formula & symmetry & case & method & substitution energy [eV] \\
\hline
tetragonal ordered In₀.₇₅Al₀.₂₅P & I4̄2m, no. 121 & Ga_In (site 1 of 2), 1 of 12 replaced & MACE-MPA-0 (machine-learned potential) & -0.27 \\
rhombohedral Nb₃WMo₂Co₇ & R3m, no. 160 & Ti_Mo (8-fold site), 1 of 8 replaced & MACE-MPA-0 (machine-learned potential) & -0.21 \\